DFT results

crystal, symmetry, case, functional, remark, result
AgGeSiP3, Cm, "Ge on Si's site, in the growth that favours it most", r2SCAN with HSE06 band edges, -, defect formation energy at the valence band maximum (q = 0) 0.15 eV; defect formation energy at the valence band maximum (q = -1) 1.07 eV; defect formation energy at the valence band maximum (q = -2) 1.64 eV
tetragonal PbTeO3, No. 76, "lead interstitial, growth conditions most conducive to defect formation", r2SCAN with HSE06 band edges, further charges may be stable, defect formation energy at the valence band maximum (q = -2) 10.32 eV